Formula, Space group, Functional, Result
VAlB4 (vanadium aluminum boride), P6/mmm, r2SCAN, abs(CQ) for Al 3.01 MHz; highest-frequency Al NQR line 0.903 MHz; B-site Vzz 0.73 ×10²¹ V/m²; EFG asymmetry parameter η at the B site 0.00; abs(CQ) for B 0.720 MHz; highest-frequency B NQR line 0.360 MHz
C8H6FNO, P2_1, r2SCAN+rVV10, abs(CQ) for N 3.02 MHz; highest-frequency N NQR line 2.51 MHz; F-site Vzz 27.5 ×10²¹ V/m²; EFG asymmetry parameter η at the F site 0.13
Cu2ZnTeO6, C2/c, r2SCAN+U, abs(CQ) for Zn 21.9 MHz; highest-frequency Zn NQR line 6.56 MHz; Te-site Vzz 6.48 ×10²¹ V/m²; EFG asymmetry parameter η at the Te site 0.22
SrCaZnP2, Cmc21, r2SCAN, abs(CQ) for Ca 2.86 MHz; highest-frequency Ca NQR line 0.614 MHz; Zn-site Vzz 11.7 ×10²¹ V/m²; EFG asymmetry parameter η at the Zn site 0.00; abs(CQ) for Zn 34.6 MHz; highest-frequency Zn NQR line 10.4 MHz
K2Hf(OH)6, R-3, r2SCAN+rVV10, abs(CQ) for Hf 503 MHz; highest-frequency Hf NQR line 108 MHz; O-site Vzz 10.2 ×10²¹ V/m²; EFG asymmetry parameter η at the O site 0.20; abs(CQ) for O 6.30 MHz; highest-frequency O NQR line 1.87 MHz
CaSbSe2F, P4/nmm, r2SCAN+rVV10, abs(CQ) for Sb 180 MHz; highest-frequency Sb NQR line 53.9 MHz; F-site Vzz -0.24 ×10²¹ V/m²; EFG asymmetry parameter η at the F site 0.00
Ga2BiP (gallium bismuth phosphide), I-42d, r2SCAN+rVV10, abs(CQ) for Bi 19.2 MHz; highest-frequency Bi NQR line 3.21 MHz; P-site Vzz 0.73 ×10²¹ V/m²; EFG asymmetry parameter η at the P site 0.00
Sr3PdGa3Ge2 (strontium palladium gallium germanide), P-62m, r2SCAN, abs(CQ) for Pd 73.8 MHz; highest-frequency Pd NQR line 22.1 MHz; Ga-site Vzz -5.33 ×10²¹ V/m²; EFG asymmetry parameter η at the Ga site 0.16; abs(CQ) for Ga 22.0 MHz; highest-frequency Ga NQR line 11.1 MHz
NaSrYCl6 (sodium strontium yttrium chloride), P-31c, r2SCAN+rVV10, abs(CQ) for Cl 8.53 MHz; highest-frequency Cl NQR line 4.59 MHz
BaCaIrGa, R3m, r2SCAN+rVV10, abs(CQ) for Ca 0.232 MHz; highest-frequency Ca NQR line 0.050 MHz; Ga-site Vzz 12.8 ×10²¹ V/m²; EFG asymmetry parameter η at the Ga site 0.00; abs(CQ) for Ga 53.0 MHz; highest-frequency Ga NQR line 26.5 MHz
La2Mg4CoPd, Amm2, r2SCAN, abs(CQ) for Pd 210 MHz; highest-frequency Pd NQR line 60.2 MHz
Ta2Nb2Ru intermetallic, I4/mmm, r2SCAN, abs(CQ) for Ru 92.4 MHz; highest-frequency Ru NQR line 27.7 MHz
LaOF, Pnma, r2SCAN, abs(CQ) for O 0.215 MHz; highest-frequency O NQR line 0.061 MHz; F-site Vzz -0.85 ×10²¹ V/m²; EFG asymmetry parameter η at the F site 0.41
CuIn2PS2, I-4m2, r2SCAN, abs(CQ) for S 10.1 MHz; highest-frequency S NQR line 5.78 MHz
MgZnGeO4, P4_122, r2SCAN, abs(CQ) for Zn 9.13 MHz; highest-frequency Zn NQR line 2.74 MHz; Ge-site Vzz 0.26 ×10²¹ V/m²; EFG asymmetry parameter η at the Ge site 0.98; abs(CQ) for Ge 1.22 MHz; highest-frequency Ge NQR line 0.187 MHz
NaBiF6 (sodium bismuth fluoride), R-3, r2SCAN, abs(CQ) for Bi 28.7 MHz; highest-frequency Bi NQR line 4.79 MHz; F-site Vzz 17.7 ×10²¹ V/m²; EFG asymmetry parameter η at the F site 0.04